crystal  system  theory  remark  alloy formation energy referenced to the corresponding PbSnO2 and SrSnO2 sheets [meV/atom]
Sr2PbSn3O6  isolated sheet  PET-OMat-S (machine-learned potential)  doubtful: the cell and its end members may not have kept one structure  -18.85
SrPb2Sn3O6  sheet  BLYP  doubtful: the cell and its end members may not have kept one structure  -16.23